DFT results

We ran Hartree-Fock on CaGaAlSe2S2 (space group P21) ((010)-plane biaxial strain: -0.8%) and found that its computed smallest direct gap is 8.835 eV.
When Zr4CN3 (space group R-3m) (at 9 GPa) is calculated with PBEsol, the lowest optical phonon at the zone centre (negative if imaginary) is 135.5 cm⁻¹.